Calculated properties

GGA-PBEsol predicts that Ag3In2GaSe6 (C2/m) has an average DOS within approximately ±0.4 eV of the Fermi level of 0.351 states/eV per atom and a mixing energy relative to AgInSe2 and AgGaSe2 in the R-3m structure of 5.747 meV/atom.
GGA-PBEsol predicts that an Al substitutional on Sn in Pt2SnSi2 (P63/mmc) (1 of 8 replaced) has an average DOS within approximately ±0.4 eV of the Fermi level of 0.299 states/eV per atom.
GAM gives a neutral Se vacancy (3-fold site) in Sn2Se3 (R-3m) (supercell size: 35 atoms) an average DOS within approximately ±0.4 eV of the Fermi level of 0.370 states/eV per atom.
rMS-RPBEl gives SrAuN (P4/nmm) an average DOS within approximately ±0.4 eV of the Fermi level of 0.622 states/eV per atom.
r²SCAN gives Ag substituting for Mg in hcp Mg (P63/mmc) (1 in 36) an average DOS within approximately ±0.4 eV of the Fermi level of 0.350 states/eV per atom.
GGA-PBEsol predicts that Pd3Ni3GeSi2 (P-62m) has an average DOS within approximately ±0.4 eV of the Fermi level of 0.298 states/eV per atom.
DFT-LDA gives Co substituting for Rh (site 4 of 4) in W2Rh9Zn (P4/mmm) (11.1% Co) an average DOS within approximately ±0.4 eV of the Fermi level of 0.863 states/eV per atom.
r2SCAN+D3(BJ)-ATM gives Ge substituting for Au in Au3Cu (Pm-3m) (1 in 24) an average DOS within approximately ±0.4 eV of the Fermi level of 0.298 states/eV per atom.